Simulation summary

* Ba₃In₄Ge₂(010) [C2/m], 4.8 Å thick film: DFT-HSE06 (remark: doubtful: it includes the strain energy of another functional's geometry) surface energy per unit area 0.6 J/m2
* NiBi4 [P4/nbm], (100) surface, 9.7 Å film: DFT-PBEsol surface energy per unit area 0.5 J/m2
* HfSnO₄(001) [P2/c], 10.5 Å thick film: DFT (LDA) (remark: doubtful: it includes the strain energy of another functional's geometry) surface energy per unit area 1.8 J/m2
* InAl₃PAs₃(112̄0) [P3m1], 4.0 Å thick film: r²SCAN+D3(BJ) (remark: doubtful: it includes the strain energy of another functional's geometry) surface energy per unit area 0.7 J/m2
* Pt2PdB [Cmcm], (100) surface, 5.1 Å film: DFT-PBEsol surface energy per unit area 1.9 J/m2
* Pt₇Ag₅(100) [P2/m], 11.9 Å thick film: DFT-HSE06 (remark: doubtful: it includes the strain energy of another functional's geometry) surface energy per unit area 1.5 J/m2
* MnGa2O4 [C2/m], (010) surface, 6.0 Å film: HISS (remark: not the ground state; doubtful: it includes the strain energy of another functional's geometry) surface energy per unit area 1.0 J/m2
* Rb₂AgAuH₆(100) [I4/mmm], 8.7 Å thick film: HISS (remark: doubtful: it includes the strain energy of another functional's geometry) surface energy per unit area 0.2 J/m2
* K2Po [Fm-3m], (111) surface, 14.3 Å film: r²SCAN+D4 (remark: doubtful: it includes the strain energy of another functional's geometry) surface energy per unit area 0.2 J/m2
* wolframite-type ScNbO4 [P2/c], (010) surface, 11.3 Å film: DFT-PBEsol (remark: doubtful: the cells may differ in a second way, such as a distortion that only some of them made, so their differences needn't come from the stated change) surface energy per unit area 0.9 J/m2
* Ti2TaW2Mo4 [C2/m], (100) surface, 12.7 Å film: MACE-MPA-0 (machine-learned potential) surface energy per unit area 3.0 J/m2
* VCo₂Si₃(112̄0) [R3m], 5.6 Å thick film: DFT-HSE06 (remark: doubtful: it includes the strain energy of another functional's geometry) surface energy per unit area 2.3 J/m2
* ZrHgS₂(100) [C2/c], 6.2 Å thick film: DFT-HSE06 (remark: doubtful: it includes the strain energy of another functional's geometry) surface energy per unit area 0.4 J/m2
* ScAgF4 [P21/c], (010) surface, 5.2 Å film: DFT-r2SCAN (remark: doubtful: it includes the strain energy of another functional's geometry) surface energy per unit area 0.3 J/m2
* Y₂InN(001) [Cmcm], 12.0 Å thick film: HISS (remark: doubtful: it includes the strain energy of another functional's geometry) surface energy per unit area 1.0 J/m2
* K₂TlVSe₄(001) [I4̄2m], 11.4 Å thick film: DFT-PBEsol surface energy per unit area 0.2 J/m2
* Ru₂CoAl₃(100) [P4/nmm], 8.3 Å thick film: DFT-PBEsol surface energy per unit area 2.5 J/m2
* Co4Cu [R-3m], (10-11) surface, 8.5 Å film: MEAM (force field) surface energy per unit area 2.0 J/m2
* FeN₂(010) [Pnnm], 11.4 Å thick film: DFT-PBEsol surface energy per unit area 1.4 J/m2
* MgCuP [P63mc], (11-20) surface, 3.9 Å film: vdW-DF2 (remark: doubtful: it includes the strain energy of another functional's geometry) surface energy per unit area 0.7 J/m2
* Pd₂NiAu(110) [P4/mmm], 3.9 Å thick film: HSE12 (remark: doubtful: it includes the strain energy of another functional's geometry) surface energy per unit area 1.3 J/m2
* GaTaO₄(010) [Pna2₁], 13.9 Å thick film: PET-MAD-S 1.6 (machine-learned potential) surface energy per unit area 1.8 J/m2
* NbCu2Zn3 [P4/mmm], (110) surface, 6.0 Å film: GAM (remark: doubtful: it includes the strain energy of another functional's geometry) surface energy per unit area 1.7 J/m2
* Mn₅Si(101̄0) [P6̄2m], 3.7 Å thick film: DFT-PBEsol (remark: doubtful) surface energy per unit area 3.0 J/m2